compound  symmetry  theory  mean ε2 over 800–2500 nm (interband only, no Drude term)
Fe4RhPd4  I4/mmm  DFT-r2SCAN  35
tetragonal Sr<sub>5</sub>Ag<sub>2</sub>Sn  #140  DFT-r2SCAN  26
tetragonal Ti<sub>2</sub>AgZn  #123  DFT-r2SCAN  31
orthorhombic Zr<sub>3</sub>IrC  #63  DFT-r2SCAN  40
tetragonal Mn<sub>3</sub>Pd<sub>4</sub>Ge  #139  DFT-r2SCAN  39
Ag3Te2Cl2  C2/m  r²SCAN+rVV10  3.7
tetragonal ordered CaNiGe<sub>0.5</sub>Si<sub>0.5</sub>  #99  DFT-r2SCAN  17
CaYZnAl  P4mm  DFT-r2SCAN  27
orthorhombic Zr<sub>3</sub>NbRu<sub>4</sub>  #47  DFT-r2SCAN  37
Fe2Ni  Cmcm  DFT-r2SCAN  27
Ca2Co2Rh2IrB4  Fmmm  DFT-r2SCAN  25
tetragonal YSc<sub>2</sub>Al<sub>9</sub>  #123  DFT-r2SCAN  13
tetragonal Ta<sub>3</sub>W<sub>4</sub>  #139  DFT-r2SCAN  29
HfZnSi  Pnma  DFT-r2SCAN  40
orthorhombic Pt<sub>5</sub>Cu<sub>7</sub>  #21  DFT-r2SCAN  56
Ni2HfSb  P63/mmc  DFT-r2SCAN  20
rhombohedral Ti<sub>8</sub>C<sub>4</sub>ON<sub>3</sub>  #166  DFT-r2SCAN  16
La4Sb3N2  C2/m  r²SCAN+rVV10  7.2
tetragonal Ti<sub>4</sub>CuZn  #123  DFT-r2SCAN  35
monoclinic Ba<sub>6</sub>Pd<sub>2</sub>HBr<sub>3</sub>  #12  r²SCAN+rVV10  10
kappa-Zr<sub>9</sub>Mo<sub>4</sub>O<sub>3</sub>  -  DFT-r2SCAN  45
monoclinic Y<sub>4</sub>GaSbTe<sub>2</sub>  #10  r²SCAN+rVV10  18
monoclinic Ca<sub>3</sub>TaNb<sub>2</sub>N<sub>6</sub>  #12  DFT-r2SCAN  2.7
MgNiPd2  P4/mmm  DFT-r2SCAN  59
orthorhombic YCuP<sub>2</sub>  #42  DFT-r2SCAN  10
ScMn2BC  Cmcm  DFT-r2SCAN  41
tetragonal Au<sub>3</sub>In  #139  DFT-r2SCAN  23
Ca2CuSn3  Pmm2  DFT-r2SCAN  15
NbCoB4  P6/mmm  DFT-r2SCAN  40
tetragonal Pd<sub>2</sub>PtSb  #123  DFT-r2SCAN  15
BaN  C2/m  r²SCAN+rVV10  8.8
IrPd3Ge4  Pm  DFT-r2SCAN  28